First-principles data

1. hydrogenated amorphous silicon carbonitride (SiCN:H) with 39% H (modelled as Si36N22C28H54), reaction Si-H + NH3 → Si-NH2 + H2 of one molecule with one Si-H bond, at one 1.5 Å bond picked for a low transition state, with the attacked Si bonded to 2 H, 1 N and 1 C, and the leaving H to 1 Si: PBE0-D3(BJ) on r2SCAN+rVV10 geometries (remark: the glass is a bond-switching model) calculated HOMO–LUMO gap at Γ of the initial molecule-free cell 5.49 eV, calculated Eg(Γ) of the cell in the reactant complex 5.43 eV, calculated Γ–Γ gap of the periodic cell in the product configuration 5.45 eV